A15 V3Ir (space group Pm-3n), uniaxial strain ∥ [001]: +3%, transverse dimensions constant
functional: r2SCAN
electronic density of states near the Fermi level (within about 0.2 eV): 0.534 states/eV per atom
ΔE vs. the undeformed cell: 17.24 meV per atom
σ (uniaxial, tension positive): 13.15 GPa

Ba2CuZnGe2 (space group P-6m2)
functional: PBEsol
electronic density of states near the Fermi level (within about 0.2 eV): 0.523 states/eV per atom
GH: 26.48 GPa
Hill-averaged Young's modulus: 67.18 GPa
elastic tensor component C11: 89.65 GPa
elastic tensor component C12: 41.69 GPa
elastic tensor component C13: 24.75 GPa